DFT results

| compound | space group | system | theory | remark | germanium-73 quadrupole coupling constant (QCC) [MHz] | asymmetry parameter η | Voronoi spin population of the atom [electrons] |
|---|---|---|---|---|---|---|---|
| α-quartz GeO2 | P3121 | P on Ge's site next to Y on Ge's site, charge +1, spin 1/2, about C1 symmetry, nucleus: Ge with 4 O at 1.74 Å, 4.42 Å from the atom with the most spin | HSE | a lower, rearranged state exists | 8.01 | 0.60 | 0.000 |